At the PBE level, Sc4InN5 (Immm) (+0.8% biaxial strain in the (010) plane) shows an electron band mass of 0.32 mₑ. At the rSCAN level, ordered SnS1.25Se0.5Te0.25 (Cm) (remark: doubtful: it includes the strain energy of another functional's geometry) shows a formation energy from the elements of -0.41 eV per atom.